First-principles data

B4NbV2 (Immm, no. 71), (011) surface, top layer B, then B and V; r²SCAN; work function: 4.7 eV
Sc2SbTe (P63/mmc), (10-10) surface, ending in Te (out of Sc2Te) over 2 Sc (out of Sc2Te) and 2 Sb; r2SCAN+rVV10; work function: 3.9 eV
SmTl (Pm-3m, no. 221), (110) surface, top layer SmTl, then SmTl; r²SCAN; work function: 3.5 eV
Ba5Ga5Sn (P-6m2, no. 187), (10-10) surface, top layer Ga, then Ba2Sn; r²SCAN; work function: 2.8 eV
Sc3S4 (C2/m), (201) surface, ending in S over Sc; r²SCAN; work function: 4.0 eV
CuSnTi (P63mc, no. 186), (10-10) surface, top layer CuSn, then 2 Ti; r²SCAN; work function: 4.5 eV
BaCuS3 (P21, no. 4), (010) surface, top layer BaCuS, then S; r2SCAN+rVV10; work function: 4.0 eV
CeCu2Zn3 (P6/mmm, no. 191), (10-10) surface, top layer CeZn, then Cu; r²SCAN; work function: 3.0 eV
Hg3SeTe2 (Imm2, no. 44), (011) surface, top layer a half-occupied layer of Hg, then Se; r2SCAN+rVV10; work function: 3.7 eV
PPt5Zn (P4/mmm, no. 123), (101) surface, top layer Pt, then Pt and ZnP; r²SCAN; work function: 5.0 eV
YZn5 (P6/mmm, no. 191), (10-10) surface, top layer Zn, then 2 Zn; r²SCAN; work function: 4.3 eV
LaRuSi (P4/nmm, no. 129), (001) surface, top layer La, then Si; r²SCAN; work function: 2.3 eV
Ti5Ga4 (P63/mcm), (0001) surface, ending in Ga (out of Ti2Ga) over Ti3Ga3; r²SCAN; work function: 4.4 eV
HfMgPdZr (P4mm, no. 99), (101) surface, top layer a half-occupied layer of Hf, then Pd; r²SCAN; work function: 3.7 eV
CrNbSe5 (P21/m, no. 11), (001) surface, top layer a half-occupied layer of Se, then NbSe; r2SCAN+rVV10; work function: 4.7 eV
Cr4As3 (Cm), (20-1) surface, ending in half a plane of Cr over As; r²SCAN; work function: 4.4 eV
MoZn6 (Fm-3m), (110) surface, ending in 4 Zn over MoZn2; r²SCAN; work function: 4.1 eV
Ca5O14V3 (P63/m, no. 176), (10-10) surface, top layer Ca, then O; r²SCAN; work function: 5.0 eV
Al3Zn5 (Cmmm, no. 65), (221) surface, top layer Al3Zn5, then Al3Zn5; r²SCAN; work function: 4.0 eV
CaPt5 (P6/mmm, no. 191), (10-10) surface, top layer CaPt, then Pt; r²SCAN; work function: 3.6 eV
Ba2N8Si5 (Pmn21, no. 31), (001) surface, top layer Si, then Ba; r²SCAN; work function: 3.4 eV
N8SiTi7 (Fm-3m, no. 225), (311) surface, top layer a half-occupied layer of Ti, then N; r²SCAN; work function: 2.9 eV
MgO6ReSr2 (C2/m, no. 12), (20-1) surface, top layer Mg, then SrO2; r²SCAN; work function: 2.7 eV
As2ScTi2Zr (I4mm, no. 107), (101) surface, top layer Ti, then Zr; r²SCAN; work function: 3.2 eV
CrMg5Rh6 (Immm, no. 71), (011) surface, top layer a half-occupied layer of Mg, then Rh, Mg and Rh; r²SCAN; work function: 3.7 eV
In2IrSr (Cmcm, no. 63), (010) surface, top layer Sr, then 2 In; r²SCAN; work function: 2.4 eV
rhombohedral Cr2Se3 (R-3, no. 148), (0001) surface, top layer Cr, then 3 Se; r²SCAN; work function: 3.7 eV
AlZr4N3 (P63/mmc), (0001) surface, ending in Al over Zr; r²SCAN; work function: 4.0 eV
pyrochlore Lu2O7Ru2, (110) surface, top layer a half-occupied layer of O, then a half-occupied layer of LuRu, a half-occupied layer of O and LuRuO3; r²SCAN; work function: 4.5 eV
Sc4Pd2AuZn (R-3m), (01-18) surface, ending in Pd over Sc4AuZn; r²SCAN; work function: 3.6 eV
Ga2Mg4Sr (Cmmm, no. 65), (010) surface, top layer a half-occupied layer of Sr, then Ga; r²SCAN; work function: 2.5 eV
In8RhU2 (P4/mmm, no. 123), (001) surface, top layer UIn, then 2 In; r²SCAN; work function: 3.4 eV